DFT results

- Mg3Zn2O5 [C2/m]: MACE-MPA-0 (machine-learned potential) lowest optical phonon at the zone centre (negative if imaginary) 127.9 cm⁻¹
- Al4Co5Ge [P4/mmm, no. 123]: DFT-LDA magnetic moment 0.09 μB per atom
- Al3As3InN [Pm, no. 6]: r²SCAN lowest optical phonon at the zone centre (negative if imaginary) -44.18 cm⁻¹
- Ta6PtAg [Pm-3]: r2SCAN+rVV10 formation energy -0.11 eV per atom